Simulation summary

According to a mean-field microkinetic model on rev-vdW-DF2 (worse than guessing on published processes), plasma-free ALD of Ru on Ru(0001) with Ru(CH2=CHCH=CH2)(C6H5C2H5) pulsed first, O2 second and NH3 third (doses: 10 Pa for 2 s then 100 Pa for 10 s then 100 Pa for 10 s, with 5 s purges, PhEt: ethylbenzene) (remark: this model missed its lab check; the precursor already loosens a ligand as it lands; the model has no sink for the precursor's carbon, so any that stays limits growth; no growth of Ru, with solid RuO2 favoured; that may be false, as this functional puts deposition too far uphill) has a net growth per cycle (GPC) of Ru at 100 °C of 0.00 atoms/nm².